First-principles data

formula, space group, functional, computed Eg [eV]
rhombohedral CaNi2(PO4)2, R-3, r²SCAN+U, 4.33